Q: What does DFT-r2SCAN give for RhAl$_2$Li$_3$O$_6$ [C2/m, No. 12]?
A: The mean Bader basin volume (Li) is 2.9 Å³, the mean Bader basin volume (Al) is 3.1 Å³, the mean Bader basin volume (Rh) is 11.6 Å³ and the mean Bader basin volume (O) is 12.5 Å³.

Task: estimate the r2SCAN+U result for UTlBr$_4$ [C2/c, No. 15].
Answer: net moment 0.50 μB per atom